Task: estimate the rev-vdW-DF2 result for the band of the antisymmetric deformation of CH3 bonded to Si (6 modes per cell) at the reacting site after the step N-H* + SiMe3(NMe2) → N-SiMe3* + HNMe2 on a-Si3N4 surface model with NH2 and NH terminations (areal densities of 4.3 and 4.3 nm⁻², respectively) (1.2 nm² per periodic cell) (remark: such values missed their lab check in r2SCAN+rVV10; one small patch, and a learned potential made the glass; the product may have lower forms).
Answer: ω_harm (intensity-weighted mean) 1409 cm⁻¹

Task: estimate the DFT-PBEsol result for the band of the O-H stretch of hydrogen-bonded OH bonded to two Al (the highest in wavenumber of 4 such; one mode per cell) at the reacting site after the step O-H* + (O)2HfCl2* → (O)3HfCl* + HCl (earlier: HfCl4 binds at O-H and loses Cl as HCl, then the grafted group loses Cl as HCl to another O-H) on α-Al2O3(0001) (hydroxylated, bridging OH: 15.3 nm⁻²) (1.4 nm² per periodic cell) (remark: such values missed their lab check in r2SCAN+rVV10; the product may have lower forms).
Answer: vibrational frequency in the harmonic approximation 3660 cm⁻¹

Task: estimate the DFT-PBEsol result for the band of the scissor of CH2 bonded to two C (the lower in wavenumber of 2 such; one mode per cell) at the reacting site after the step Ru(EtCp)2 → C14H17Ru* + H* (Ru(EtCp)2 dissociates at a C-H bond of an ethyl's CH3) on Ir(111) with a (2×2) O adlayer at quarter-monolayer coverage in fcc hollows (1.0 nm² per periodic cell) (remark: such values missed their lab check in r2SCAN+rVV10; the product may have lower forms).
Answer: vibrational frequency in the harmonic approximation 1300 cm⁻¹

Q: What does DFT-PBEsol give for a nearest-neighbor F_S–C_S pair in molybdenite (MoS2) (P6_3/mmc) (2H polytype, at the measured lattice, charge -1, Cs symmetry, local vibrational mode: the 3rd highest of 4)?
A: The vibrational frequency in the harmonic approximation is 612 cm⁻¹.

Task: estimate the r2SCAN+rVV10 result for a gain peak (mostly the C-H stretch of CH bonded to two C and Ru; the lower in wavenumber of 2 such) in the infrared difference spectrum (after less before, reacting groups only, field normal to the surface, 20 cm-1 line width) of the step Ru(chd)(CO)3 → Ru(chd)(CO)2* + CO (chd = 1,3-cyclohexadiene) on α-cristobalite SiO2(101) with 4.9 single silanols per nm² (1.6 nm² cell) (remark: such values missed their lab check in r2SCAN+rVV10; the product may have lower forms).
Answer: vibrational frequency in the harmonic approximation 3119 cm⁻¹

Q: What does rev-vdW-DF2 give for the band of the rock of GeH3 bonded to Si (mixed with the motion of the slab's own bonds; 4 modes per cell) at the reacting site after the step Ge2H6(g) → GeH3* + GeH3* (at two neighbouring top atoms (bare Si and bare Si)) on otherwise hydrogen-covered silicon (111) face (1.2 nm² per periodic cell) (remark: the product may have lower forms; less sure, as it couples to atoms that were held)?
A: The ω_harm (intensity-weighted mean) is 460 cm⁻¹.

Task: estimate the r2SCAN+rVV10 result for a loss peak (mostly the symmetric C-H stretch of CH3 bonded to O) in the infrared difference spectrum (after less before, reacting groups only, field normal to the surface, 20 cm-1 line width) of the step OMe* + H* → MeOH (earlier: MeOH dissociates at a bond to H) on bare Mo(110) (1.1 nm² cell) (remark: such values missed their lab check in r2SCAN+rVV10; the product may have lower forms).
Answer: vibrational frequency in the harmonic approximation 2999 cm⁻¹

Q: What does DFT-PBEsol give for the band of the rock of CH3 bonded to Si (mixed with the wag of SiH2 bonded to C and Si; 2 modes per cell) at the reacting site after the step SiH3CH3(g) → SiH2CH3* + H* (at the two atoms of one dimer (bare Si and bare Si)) on clean Si0.5Ge0.5(001)-2×1 slab (2.5 nm² per periodic cell) (remark: the product may have lower forms)?
A: The ω_harm (intensity-weighted mean) is 822 cm⁻¹.

Q: What does DFT-PBEsol give for the band of the in-plane vibration of H bonded to three Ru (mixed with the up-and-down vibration of H bonded to three Ru; the higher in wavenumber of 2 such; one mode per cell) at the reacting site after the step C5H5* → C5H4* + H* (earlier: Cp is adsorbed alone) on bare Ru(0001) (1.0 nm² cell) (remark: such values missed their lab check in r2SCAN+rVV10; the product may have lower forms)?
A: The vibrational frequency in the harmonic approximation is 850 cm⁻¹.

Q: What does r2SCAN+rVV10 give for the band of the Ga-O stretch of OH bonded to Ga (mixed with the torsion of OH bonded to Ga; 10 modes per cell) on GaN(0001) with three OH and one H2O per four surface Ga atoms (one adsorbate on each) (1.0 nm² per periodic cell) (remark: the slab has an unscreened polarization field)?
A: The ω_harm (intensity-weighted mean) is 600 cm⁻¹ and the harmonic frequency with H replaced by D is 561 cm⁻¹.

Q: What does PBEsol at r2SCAN's lattice give for a nearest-neighbor Sn_In–Be_In pair in InP (charge 0, Cs symmetry, local vibrational mode: the highest of 6)?
A: The harmonic mode frequency ω (64-site supercell, Brillouin zone sampled at one point) is 472 cm⁻¹.

Task: estimate the r2SCAN+rVV10 result for the band of the symmetric Mo-Cl stretch of Cl bonded to Cu and Mo (one mode per cell) at the reacting site after the step MoO2Cl2 → MoOCl2* + O* on bare copper (111) substrate (0.9 nm² per periodic cell) (remark: such values missed their lab check in r2SCAN+rVV10; the product may have lower forms).
Answer: vibrational frequency in the harmonic approximation 335 cm⁻¹

Task: estimate the r2SCAN+rVV10 result for the band of the bend of OH bonded to two Hf (the 2nd highest in wavenumber of 3 such; one mode per cell) at the reacting site after the step O-H* + HfBr4 → O-HfBr3* + HBr on hydroxylated (-111)-oriented monoclinic HfO2 surface with 2.3 × 10¹⁴ terminal and 2.3 × 10¹⁴ bridging OH per cm² (1.3 nm² per periodic cell) (remark: such values missed their lab check in r2SCAN+rVV10; the product may have lower forms).
Answer: vibrational frequency in the harmonic approximation 927 cm⁻¹ and harmonic frequency with H replaced by D 669 cm⁻¹

Task: estimate the PBEsol at r2SCAN's lattice result for a nearest-neighbor H_i–Al_La pair in A-La2O3 (charge -1, Cs symmetry, local vibrational mode: the 3rd highest of 7).
Answer: harmonic mode frequency ω (70-site supercell, Brillouin zone sampled at one point) 771 cm⁻¹

Q: What does DFT (r2SCAN) give for a nearest-neighbor O_i–P_Ge pair in Ge (at the measured lattice, charge +1, Cs symmetry, local vibrational mode: the 4th highest of 4, an asymmetric Ge-P-Ge stretch)?
A: The vibrational frequency in the harmonic approximation is 373 cm⁻¹.